Calculated properties

| compound | symmetry | case | method | remark | result |
|---|---|---|---|---|---|
| [NbO(C2O4)(OH)(H2O)2](aq) + C2H2O4(aq) = [NbO(C2HO4)(C2O4)(H2O)2](aq) + H2O | - | ligand, in any protonation state: oxalate | PBE0-D3(BJ)/SMD//B3LYP-D4 with 12 explicit outer waters | not checked against measurements, and ωB97M-V/SMD's mean absolute error on binding constants is 2.5 log units | logarithmic equilibrium constant log K at 25 °C -0.6 |
| SiH3SiH2 adsorbed on Si-terminated CoSi2(111) precovered with 1.3 iPr-amd per nm² | - | 1.49 nm² cell, iPr-amd: N,N'-diisopropylacetamidinate | RPBE//rev-vdW-DF2 | the same calculation in rev-vdW-DF2 missed its lab check on clean surfaces; a bond is so stretched that an adsorbate may be little more than its pieces; the clean surface was searched harder than the layer; the clean surface's cell may differ in width | change in E_ads with respect to the pristine surface (positive = less strongly bound) 1.19 eV |
| cleavage of CH3NH2* into CH2NH2* and H* on the Al/Cu-terminated (101) surface of θ-phase CuAl2 | - | - | harmonic transition-state theory on rev-vdW-DF2 | this method missed its lab check on barriers | decadic logarithm of the forward rate coefficient in s⁻¹ at 200 °C -3.9; decadic logarithm of the forward rate coefficient in s⁻¹ at 300 °C -1.2; decadic logarithm of the forward rate coefficient in s⁻¹ at 400 °C 0.8; lg(k_rev/s⁻¹) at 300 °C, site-normalised, unit coverages 1.6; common logarithm of the reaction probability per molecule striking the surface from the gas at 300 °C -8.8 |
| InP | - | Cd_In-O_P complex, minimum-energy configuration at every charge state | HSE06 | - | relaxation volume of the defect with charge 0 -13.9 Å³; dE_f/dε for biaxial strain in the (001) plane, tension positive, q = 0 56 meV/%; dE_f/dε for uniaxial stress ∥ [110] (ε > 0 in tension, q = 0, min. over orientations) 8 meV/%; rate of change of the formation energy with uniaxial-stress tensile strain along [110], q = 0, highest value over orientations 47 meV/% |
| uncovered Ge(100)-p(2×2) with buckled surface dimers | - | reaction InMe2* → InMe* + Me* (further dissociation; following InMe3 → InMe2* + Me*; the grafted In is bonded to two Ge of the surface), 1.28 nm² supercell | transition-state theory on RPBE//r2SCAN+rVV10 | not checked against measurements | log₁₀ of the first-order rate constant for barrier crossing at 100 °C, in s⁻¹ 7.9; log₁₀ of the first-order rate constant for barrier crossing at 200 °C, in s⁻¹ 8.9; log₁₀ of the first-order rate constant for barrier crossing at 300 °C, in s⁻¹ 9.5; log₁₀ of the first-order rate constant for barrier crossing at 400 °C, in s⁻¹ 10.0 |
| aqueous conversion of [Cd(H3SiO4)(OH)(H2O)4] (distorted octahedral, singlet, ligand bound by 1 O, protonated at O ×3) to [Cd(H3SiO4)(OH)(H2O)2] (tetrahedral, singlet, ligand bound by 1 O, protonated at O ×3) | - | balanced by liquid water; ligand, in any protonation state: silicate | ωB97M-V/SMD//B3LYP-D4 with no outer waters | not checked against measurements | standard Gibbs energy change (ΔG°, 25 °C) -5.2 kJ/mol |
| TS of the protolysis SiF(OCH3)3(g) + HF(g) → SiF2(OCH3)2(g) + CH3OH(g) | - | via the spin-singlet route | ωB97X-D3(BJ) | - | magnitude of ν_imag 526 cm^-1; sum of Hirshfeld charges on the atoms of the first reactant 0.08 e |
| tetragonal TiSrO3 | - | Au_Ti, spin magnetic moments of 0 and 1 μB in charge states +1 and 0, respectively | HISS | one charge is never the lowest (negative U); the carrier changes its orbital on the way; depends on the cell's size; may include a distortion of the host itself; from an extrapolated curve; such barriers missed their lab check, and real ones can be far lower | classical electron-capture energy barrier from the crossing of the configuration-coordinate curves, initial charge +1 0.00 eV |
| alpha-quartz SiO2 | - | S_O-Vac_Si complex, minimum-energy configuration at every charge state | DD-r2SCAN | depends on the cell's size; not checked against measurements | algebraically smallest eigenvalue of P_ij, the elastic dipole tensor, in the -2 charge state with E_F at the valence-band edge (positive if the crystal expands) -12.2 eV; elastic dipole tensor, middle principal component, q = -2, E_F at VBM, positive if the defect expands the lattice 3.8 eV; largest principal value of the elastic dipole tensor in charge state -2 with the Fermi level at the VBM (positive for lattice expansion) 7.5 eV |
| CaF2 (111) | - | reaction Ca* + 2 F* + 2 CO(g) → Ca vacancy + CaF2(CO)2(g) at a top Ca atom (originally bonded to 7 F), 1.52 nm² supercell | HSE06-D3(BJ)//r2SCAN+rVV10 | not checked against measurements | overall reaction energy, normalised to the number of atoms removed 5.77 eV |
| Ti substituted for one Ta atom 0.9 Å beneath the N-terminated (10-11) surface of ε-TaN | - | - | rev-vdW-DF2 | - | Ti height above the topmost atoms of the clean surface -0.91 Å; off-site displacement of Ti 0.04 Å; shortest d(Ti–N) 1.96 Å; shortest d(Ti–Ta) 2.82 Å; Bader net atomic charge Q(Ti) 1.49 e; maximum host-atom displacement 0.04 Å |
| aqueous-phase H2O2 oxidation of the Si(OH)3-Si(SiH3)3 cluster model of Si at its Si-Si bond | - | 1 M etchant, +3 explicit H2O, multi-step oxidation | r2SCAN-D4/SMD//B3LYP-D4 | this method missed its lab check; the change with temperature is unreliable | log10(k_Eyring/s⁻¹) per bond at 80 °C with 1 mol/L etchant 1.2 |
| rhombohedral YOF | R-3m | Pd on Y's site | HSE06 | - | no-phonon line energy for hole trapping by the defect in charge state -2 4.05 eV; Franck–Condon relaxation energy on hole trapping by the -2 charge state 1.68 eV; average phonon energy for hole capture in charge state -2 55 meV; Huang–Rhys factor S (lower bound, hole capture, q = -2) 30.3; classical hole capture barrier (q = -2) 0.84 eV; peak emission energy E_em for hole capture at charge -2 (if radiative) 2.37 eV |
| clean (-111)-oriented monoclinic ZrO2 surface | - | O atom (bonded to H and O; donating an H bond to O) of intact adsorbed H2O2, adsorbed at an areal density of 0.75/nm² | r2SCAN+rVV10 | at best metastable, as a reacted form is lower | O-H bond distance 0.99 Å; oxygen–oxygen bond length 1.45 Å; H···O distance of the donated hydrogen bond 1.73 Å; height h above the top non-H atom of the adsorbate-free slab 1.6 Å |
| cubic AlOs | Pm-3m | Au diffusion by exchange with a vacancy, on the Os sublattice, in a pair with one Os vacancy | RPBE on r2SCAN geometries | the same calculation in r2SCAN missed its lab check; an upper bound | activation energy for diffusion with a frozen-in vacancy concentration 2.70 eV |
| alpha-Al2O3 | R-3c | As_O, net magnetization 0 μB (q = +3), 1 μB (q = +2), metastable geometry for q = +3 | HISS | it has rearranged away from the named sites; one charge is never the lowest (negative U); such barriers missed their lab check, and real ones can be far lower | Marcus activation energy for electron capture by the defect in charge state +3 1.30 eV; E_b,p (classical, CC diagram, q = +2 before capture) 0.48 eV; Marcus activation energy for hole capture by the defect in charge state +2 0.18 eV |
| gaseous RhI | - | name: rhodium monoiodide | binary-encounter-Bethe (BEB) theory on G0W0 levels//ωB97X-D3(BJ) | not checked against measurements | total ionisation cross section σ_ion for 10 eV electrons 0.744 Å²; total ionisation cross section σ_ion for 12 eV electrons 2.23 Å²; total ionisation cross section σ_ion for 15 eV electrons 4.57 Å²; total ionisation cross section σ_ion for 20 eV electrons 7.41 Å²; total ionisation cross section σ_ion for 30 eV electrons 10.7 Å²; total ionisation cross section σ_ion for 50 eV electrons 12.6 Å² |
| aqueous-phase [Sn(C10H12N2O8)(H2O)2] | - | square antiprismatic, singlet, ligand bound by 2 amine N and 4 carboxyl O; ligand, in any protonation state: ethylenediaminetetraacetate | ωB97M-V/SMD//B3LYP-D4 with no outer waters | - | minimum Wiberg bond order between Sn and a carboxyl O of the ligand 0.42; largest Wiberg index of the Sn–O bonds to carboxyl donor atoms 0.45; Wiberg index of the tin–amine nitrogen bond 0.29; smallest WBI between Sn and a coordinated water molecule 0.25; largest Sn–water Wiberg bond order 0.26 |
| an O vacancy with added N near the interface of HfO2/SiO2 on Si0.75Ge0.25(001) strained to Si | - | 0.1 Å into the amorphous SiO2 from interface 1, the upper (001) face of Si0.75Ge0.25 against SiO2 | r2SCAN | one site in one model; shallow levels aren't counted | equilibrium trap charge state with the Fermi level at E_v of Si0.75Ge0.25 0.00 e; equilibrium charge state with E_F at the conduction band edge of Si0.75Ge0.25 -1 e |
| pre-reactive complex for gas-phase ligand exchange between RuHCl(CO)3 and BH3 to form RuH2(CO)3 and BH2Cl | - | calculated as a singlet | PBE0-D3(BJ)//ωB97X-D3(BJ) | not checked against measurements | enthalpy change from the free reactants at 298 K -70.0 kJ/mol |
| pristine cobalt (0001) substrate | - | O atom (bonded to H and O, and to Co of the surface) of intact adsorbed H2O2, adsorbed at an areal density of 1.19/nm² | PBEsol ΔSCF on r2SCAN+rVV10 geometries | not checked against measurements; at best metastable, as a reacted form is lower | O 1s core-level shift relative to O bonded to H and O in gas-phase H2O2 (adsorbate-free surface's work function added) -2.97 eV |
| RhCp(CO)2 adsorbed on Rh(100) | - | - | rev-vdW-DF2 | this method missed its lab check on binding energies; an adsorbate's ring lies on the surface, and has nearly left its metal | ΔG of adsorption at 200 °C and a pressure of 10 Pa, harmonic adsorbate model -2.75 eV; ΔG of adsorption at 300 °C and a pressure of 10 Pa, harmonic adsorbate model -2.44 eV; ΔG of adsorption at 400 °C and a pressure of 10 Pa, harmonic adsorbate model -2.15 eV |
| rutile TiO2 with 1 Sb for Ti and 1 N for O in 16 formula units | - | lowest arrangement found, stress-free, space group Fmm2, the ideal rutile cell's axes a ≤ b, single domain at 0 K and fixed strain | r2SCAN+rVV10 with PBEsol's Born charges and ε∞ | this method missed its lab check; a very soft mode makes the permittivity uncertain along one axis; functionals disagree on whether it's polar; the cell is polar, so this may be a frozen ferroelectric's response; undoped rutile TiO2 comes out much too soft | Tr(ε_static)/3 462; static dielectric constant along a 205; total (electronic + ionic) dielectric constant along b 205; ε_c(0) 980 |
| Si2N2O glass | - | reaction Si-O + CH3OH → Si-OCH3 + H-O of one molecule with one Si-O bond, one bond chosen as representative, 1.61 Å long, coordination 3 O + 1 N at the attacked Si and 2 Si at the leaving O, angle at that O 114° | transition-state theory on r2SCAN+rVV10 | not checked against measurements; a learned potential made the glass; may be several orders of magnitude too high; the attacked bond doesn't fully break; no tunnelling or back reaction | log10 of the first-order rate constant in s⁻¹ at 25 °C for a molecule adjacent to the bond -21.0; base-10 logarithm of the per-bond reaction rate in s⁻¹ under equilibrium with the gas phase (p = 1 bar, T = 25 °C) -58.6 |